Calculated properties

hafnium(IV) silicate [I41/amd], defect pair of fluorine on the oxygen site and lanthanum on the hafnium site (FO–LaHf), charge -1, spin 1/2, about Cs symmetry, nucleus: Si with 4 O at 1.64 to 1.68 Å, 2.87 Å from the atom with the most spin by PBEsol on HSE06 geometries (remark: this charge is never the stable one; the isotropic part lacks core polarization) -> isotropic ²⁹Si hyperfine coupling a -45.6 MHz, axial ²⁹Si hyperfine coupling b (A∥ = a + 2b) -8.67 MHz
amorphous phase of In-Ga-Zn-O with 2:1:1 cation stoichiometry, Zn atom (with a share of the trapped electrons; neighbours O at 1.94, 1.95 and 2.20 Å; nearest metal In at 2.61 Å; 4.12 Å from the defect) at interstitial H (charge -1; as a hydroxyl; nearest metals Ga at 2.4 Å, In at 2.5 Å, Ga at 2.7 Å, Zn at 2.7 Å and In at 2.7 Å) by r2SCAN (remark: not checked against measurements; a learned potential made the glass; metals trap two of the electrons, and in HSE06 such forms are almost never as stable as charge +1; includes a lasting rearrangement of the glass; without the cell's charged background, about 0.2 eV higher per unit of positive charge; with the core hole its sign may differ) -> initial-state Zn 1s binding-energy shift (relative to its element's mean in the defect-free film) 0.81 eV, initial-state Zn 1s binding-energy shift (relative to the same atom without the defect) 0.49 eV
bixbyite yttrium sesquioxide, defect pair of zirconium on the yttrium site and the oxygen vacancy (ZrY–VO), lowest formation energy configuration for each q by HSE06 (remark: the supercell may bias an open shell's anisotropy; not checked against measurements) -> slope of the formation energy with tensile biaxial strain in the (001) plane (charge 0, minimum over orientations) 22 meV/%, slope of the formation energy with tensile biaxial strain in the (001) plane (charge 0, maximum over orientations) 35 meV/%, slope of the formation energy with tensile strain under uniaxial stress along [110] (charge 0, minimum over orientations) -9 meV/%, slope of the formation energy with tensile strain under uniaxial stress along [110] (charge 0, maximum over orientations) 37 meV/%
one H2O molecule on a free-standing h-BN sheet one atomic layer thick with a hole made by removing 16 atoms in four pyrene-fused rings, its 10 edge atoms each bearing a single H, relaxed defect asymmetric between its two sides, one designated the upper by HSE06-D3(BJ) on r2SCAN+rVV10 geometries (remark: r2SCAN+rVV10 missed its lab check on the few such cases measured) -> adsorption energy (in its physisorption well on the upper side, negative if bound) -0.320 eV
amorphous phase of In-Ga-Zn-O with 10:1:1 cation stoichiometry, Ga atom (neighbours O at 1.80, 1.83 and 1.87 Å; H at 1.64 Å; nearest metal Zn at 3.12 Å; 1.64 Å from the defect) at an O vacancy holding one H (charge +1; as H on metal; the missing O was bonded to 3 In and 1 Ga; nearest metals Ga at 1.9 Å, In at 2.3 Å, In at 2.5 Å, In at 2.8 Å and In at 3.5 Å) by LAK on r2SCAN geometries (remark: such values missed their lab check; a learned potential made the glass) -> quadrupole coupling C_Q of ⁷¹Ga -8.7 MHz, field-gradient asymmetry η 0.46
amorphous In-Ga oxide (In:Ga = 1:1), metal with a share of the trapped electrons at an O vacancy holding one H (charge -1; with two electrons trapped on metals) by r2SCAN (remark: such values missed their lab check, which had only other elements; a learned potential made the glass; some sites may ionize in a larger cell; some sites aren't minima in HSE06; some sites include a lasting rearrangement of the glass; most sites are probably less stable than at charge +1) -> size of the quadrupole coupling C_Q of ¹¹⁵In (mean over 36 sites where that is In) 287 MHz, size of the quadrupole coupling C_Q of ¹¹⁵In (lowest of 36 sites where that is In) 122 MHz, size of the quadrupole coupling C_Q of ¹¹⁵In (highest of 36 sites where that is In) 503 MHz, scatter (1σ) of the size of the quadrupole coupling C_Q of ¹¹⁵In (over 36 sites where that is In) 88 MHz, size of the quadrupole coupling C_Q of ¹¹⁵In (mean over the 3 sites where it's bonded to 2 O) 419 MHz, size of the quadrupole coupling C_Q of ¹¹⁵In (mean over the 9 sites where it's bonded to 3 O) 282 MHz
hydroxylated monoclinic HfO2(-111), with 2.3 terminal OH and 2.3 bridging OH per nm², band of the bend of SiH bonded to Hf and two O (mixed with the antisymmetric Hf-O stretch of O bonded to three Hf and Si; wag of H bonded to Hf and Si; one mode per cell) at the reacting site after the step O-H* + SiH3(NSi2H6) → O-SiH3* + disilazane, 1.3 nm² cell by r2SCAN+rVV10 (remark: not checked against measurements; the product may have lower forms; less sure, as it couples to atoms that were held) -> infrared intensity (per cell, field normal to the surface) 0.3 km/mol
AlOs [Pm-3m], V_Os–P complex, 7 Os and 4 Al neighbouring P, after migration of one Al from its own sublattice to that of Os by r2SCAN+rVV10 on rescaled r2SCAN geometries (remark: not checked against measurements) -> binding energy of interstitial P to the vacancy (positive if they attract, without zero-point energy) 5.02 eV, binding energy of interstitial P to the vacancy (positive if they attract, with zero-point energy from r2SCAN) 5.06 eV
gallium monoarsenide, defect pair of sulfur on the arsenic site and the gallium vacancy (SAs–VGa), charge 0, spin 1, about Cs symmetry, nucleus: S with 3 Ga at 2.37 Å, part of the defect, 4.01 Å from the atom with the most spin by HSE06 (remark: the ground state is unsure; the isotropic part lacks core polarization) -> isotropic ³³S hyperfine coupling a -0.71 MHz, axial ³³S hyperfine coupling b (A∥ = a + 2b) -0.18 MHz
otherwise H-terminated Si(110), band of the bend of SiH bonded to three Si (8 modes per cell) at the reacting site after the step SnCl4(g) → SnCl3* + Cl* (at two bonded surface atoms (bare Si and bare Si)), slab model with a cell area of 1.3 nm² by rev-vdW-DF2 (remark: the product may have lower forms) -> harmonic wavenumber (intensity-weighted mean) 605 cm-1
ZnMgO2 [Pmc21], silicon on the oxygen site (SiO), ordered alloy, 2a site coordinated by 2 Mg and 2 Zn at an average distance of 1.98 Å by DD-RSH-CAM (remark: this charge state isn't settled) -> distance from the Si atom to its nearest neighbour, Zn (charge -1) 2.29 Å, displacement of the Si atom from the lattice site (charge -1) 0.24 Å
hafnium zirconate [Pc], defect pair of fluorine on the oxygen site and strontium on the hafnium site (FO–SrHf), alloy with ordered site occupancies, energetically preferred defect structure taken separately for each charge by r2SCAN (remark: unreliable, as a carrier is only weakly bound; not checked against measurements) -> slope of the formation energy with tensile biaxial strain in the (001) plane (charge -3, Fermi level at the valence band top) -152 meV/%, slope of the formation energy with tensile strain under uniaxial stress along [100] (charge -3, Fermi level at the valence band top) -1 meV/%
gallium mononitride, defect pair of arsenic on the nitrogen site and manganese on the gallium site (AsN–MnGa), charge +1, spin 3/2, about Cs symmetry, nucleus: Ga with 4 N at 1.92 to 1.98 Å, 2.88 Å from the atom with the most spin by PBEsol on HSE06 geometries -> quadrupole coupling eQVzz/h of ⁶⁹Ga 15.6 MHz, net spin on the atom (in its Voronoi cell) 0.007 electrons
amorphous Al2O3 on amorphous SiO2, O atom (bonded to 3 Al at 1.74 to 1.95 Å; 2.7 Å from the defect's centre; 3.2 Å into the amorphous Al2O3 from the interface) at an O vacancy with added 2 H (charge 0; 0.8 Å into the amorphous Al2O3 from the interface) in a stack by HSE06 ΔSCF (remark: atoms' shifts narrowly missed their lab check; one small model of the interface) -> core-level O 1s binding-energy shift (relative to the same atom without the defect) 0.22 eV
reactant complex of the gas-phase addition MoO2(acac)2 + BCl3 → MoO(BCl2O)(acac)2Cl, singlet; acac: acetylacetonate by PW6B95-D3(BJ)//ωB97X-D3(BJ) (ωB97X-V for some structures) (remark: not checked against measurements) -> enthalpy at 298 K relative to the separated reactants -83.0 kJ/mol
pristine (10-10) facet of β-phase Si3N4, Cl atom (bonded to Si, and to Si of the surface) of intact adsorbed SiMe3Cl, surface concentration Γ = 0.76 nm⁻² by r2SCAN+rVV10 (remark: at best metastable, as a reacted form is lower) -> bond length Cl-Si 2.26 Å, bond length Cl-Si (to the surface) 2.25 Å, height above the adsorbate-free surface's top heavy atom 2.5 Å
the gas-phase ligand exchange RhH2Cl + AlH3 → RhH3 + AlH2Cl by PBE0-D3(BJ)//ωB97X-D3(BJ) (remark: not checked against measurements) -> reaction enthalpy at 298 K -127.4 kJ/mol
free-standing h-BN monolayer with one hexagonal ring removed and its 6 rim atoms each terminated with one H, plus one Fe adatom by r2SCAN+rVV10 (remark: not checked against measurements; assumes that the spin changes freely) -> barrier to pass through the sheet from where it lands 0.71 eV
amorphous phase of In-Ga-Zn-O with 2:1:2 cation stoichiometry, O atom (bonded to 1 Ga and 2 Zn; 2.73 Å from the defect) at an O vacancy with one H 2.2 Å away (charge -1; as H on metal; the missing O was bonded to 2 In and 1 Zn; the metals nearest to the vacant site are Zn at 1.7 Å, In at 2.0 Å, In at 2.4 Å, Zn at 2.9 Å and Ga at 3.5 Å) by LAK on r2SCAN geometries (remark: such values missed their lab check; a learned potential made the glass; metals trap two of the electrons, and in HSE06 such forms are almost never as stable as charge +1) -> quadrupole coupling C_Q of ¹⁷O 3.48 MHz
polar orthorhombic (Pca21) ZrO2 with La on 6.25% of the cation sites and Cl on 3.12% of the anion sites, stress-free, one quasi-random Zr30La2O62Cl2 cell, single domain, axis 1 the long one and 3 along the polarization as counted from fluorite by r2SCAN+rVV10 (remark: not checked against measurements) -> piezoelectric constant d33 -3.9 pm/V, piezoelectric constant d31 -2.9 pm/V, piezoelectric constant d32 -3.2 pm/V, piezoelectric constant d15 -3.1 pm/V, piezoelectric constant d24 8.2 pm/V, piezoelectric constant d33,f of a clamped film (along c) -5.86 pm/V
single Cr adatom on a MoSe2 monolayer by transition-state theory on rev-vdW-DF2 with r2SCAN+rVV10's prefactor (remark: the same calculation in r2SCAN+rVV10 missed its lab check on barriers; a closer site of lower spin may have been missed) -> rate per path of hopping in the easiest direction (25 °C) 8.9e+08 s⁻¹, rate per path of hopping in the easiest direction (100 °C) 4.8e+09 s⁻¹, rate per path of hopping in the easiest direction (250 °C) 3.3e+10 s⁻¹, rate per path of hopping in the easiest direction (400 °C) 9.7e+10 s⁻¹
Cl_O in amorphous In-Ga-Zn-O (In:Ga:Zn = 1:4:1), O site originally coordinated by three Ga at 1.85, 1.90 and 2.13 Å and one Zn at 2.20 Å by r2SCAN (remark: a learned potential made the glass; not checked against measurements; one site in one model; in a larger cell the conduction band may take its electrons) -> transition level below conduction band (+1/-1) -0.40 eV
reaction Ir(MeCp)(cod)* + O* → Ir(cyclo[CCH2CH2CHCHCH2CH2CH])(MeCp)* + OH* on Ir(100), cod: 1,5-cyclooctadiene by harmonic transition-state theory on r2SCAN+rVV10//rev-vdW-DF2 (remark: the same calculation in rev-vdW-DF2 missed its lab check on barriers; a lower path, on which other bonds change too, may exist) -> log10 of the forward rate constant in s⁻¹ (200 °C, per site at unit coverages) 7.1, log10 of the forward rate constant in s⁻¹ (300 °C, per site at unit coverages) 8.1, log10 of the forward rate constant in s⁻¹ (400 °C, per site at unit coverages) 8.8
antiparallel bilayer of MgCl2 on PtSe2 with its upper layer shifted 7/12 of the cell's long diagonal from AbC CbA stacking, sites lettered from the bottom, anions upper-case, strained to a shared lattice, AbC AcB at 1/3 by r2SCAN+rVV10 (remark: not checked against measurements) -> energy relative to AbC AcB stacking 4.41 meV per unit cell, interlayer spacing between the facing atomic planes 3.267 Å, electrostatic potential step (vacuum above minus below) 146.3 mV
one Nb atom on suspended single-layer 1T-SnS2 with a closest-spaced pair of V_S, one per face, adsorbed state, relaxed by r2SCAN+rVV10 -> Bader charge of Nb 1.30 e, Hirshfeld moment of Nb 0.76 μB, net spin moment 1 μB, shortest Nb-S distance 2.30 Å, shortest Nb-Sn distance 2.70 Å
OH-terminated amorphous InGaZnO4 (6.9 OH nm⁻²), band of the O-H stretch of OH bonded to Ga and In (one mode per cell) at the reacting site before the step O-H* + ZnEt2 → O-ZnEt* + C2H6, slab model with a cell area of 1.2 nm² by rev-vdW-DF2 (remark: one small patch, and a learned potential made the glass) -> mean length of the stretching bonds 0.973 Å
interstitial H near the interface of HfO2 on Si(001), 0.8 Å into the amorphous HfO2 from interface 2, the lower (001) face of Si against HfO2, bonded to 1 O at charge +1, bonded to 2 Hf at charge -1 by HSE06 (remark: one site in one model; its rebonding leaves an atom further out short of a bond; its depth differs with its charge; this method missed its lab check) -> effective correlation energy U (charge 0) -2.47 eV
C interstitial near the SiO2/4H-SiC(1-100) interface, 4H-SiC side of interface 2, 6.2 Å deep, C_1Si_2 in the +2 state, Si_4 in the -2 state by HSE06 (remark: one site in one model; this method missed its lab check) -> vertical level above valence band of 4H-SiC (charge +1 to 0) 2.03 eV, relaxation energy after the vertical transition (charge +1 to 0) 0.51 eV, vertical level above valence band of 4H-SiC (charge 0 to +1) 1.02 eV, relaxation energy after the vertical transition (charge 0 to +1) 0.50 eV, mass-weighted displacement ΔQ between the charge states (+1/0) 1.4 amu^½ Å
monolayer of WSe2, one impact of a neutral 25 eV Kr atom, incident along the normal, on a line that passes 0.51 Å from Se at the top and 1.48 Å from W 1.7 Å below the top, slab at 0 K, at the moment of the greatest force on the projectile by HSE06 on r2SCAN geometries (remark: not checked against measurements; one trajectory, not a mean) -> potential energy (relative to the slab at rest and the projectile far away) 12.86 eV
monoclinic gallium sesquioxide, vanadium on the gallium site, charge 0, spin 1, on the Ga site with 6 O at a mean 2.00 Å, about Cs symmetry, nucleus: Ga with 6 O at 1.94 to 2.08 Å, 3.05 Å from the atom with the most spin, mean of 2 alike by r2SCAN on HSE06 geometries -> quadrupole coupling eQVzz/h of ⁶⁹Ga 8.94 MHz, net spin on the atom (in its Voronoi cell) 0.007 electrons
low-cristobalite SiO2(101) with 4.9 single silanol groups per square nanometre, reaction O-H* + Ni(iPr-amd)2 → O-Ni(iPr-amd)* + HiPr-amd (first ligand exchange; iPr-amd = N,N'-diisopropylacetamidinato), 1.63 nm² simulation cell by r2SCAN+rVV10 -> length of the new Ni-O bond in the product 1.79 Å
aqueous oxidation of the Si-B bond of SiH2(OH)-BH3⁻ (a cluster model of boron-doped silicon) by H2O2 with NH3, 3 additional explicit water molecules, 1 M preassociated etchant, single-step oxidation by PBE0-D3(BJ)/SMD//B3LYP-D4 (remark: this method missed its lab check) -> Gibbs energy of the reactant complex relative to the separated reactants (25 °C) 17.9 kJ/mol, Gibbs energy of the transition state relative to the separated reactants (Si-O forms, B-O forms, Si-B breaks and O-O breaks, 25 °C) 100.5 kJ/mol, Gibbs energy of the product complex relative to the separated reactants (25 °C) -450.4 kJ/mol